First-principles data

Crystal & Space group & System & Functional & Remark & Uniaxial stress, positive in tension [GPa] \\
\hline
beta-Si3N4 & P63/m & +3% uniaxial strain along [11-20], other dimensions held & PBE & - & 11.71 \\
ordered CuInSe$_{1.5}$S$_{0.5}$ & No. 5 & under uniaxial strain of +0.8% in the [010] direction & PBE & doubtful & 0.401 \\
ordered CuIn$_{0.5}$Al$_{0.5}$O$_{2}$ & No. 166 & under uniaxial strain of +2% in the [0001] direction & PBEsol & doubtful & 7.568 \\
Si$_{2}$GeO$_{6}$ & No. 21 & uniaxial [100] strain of +1.6%, laterally clamped & PBE & - & 2.997 \\
Ag$_{2}$Cu$_{2}$Al & No. 160 & under uniaxial strain of +1.2% in the [0001] direction & PBEsol & doubtful & 1.736 \\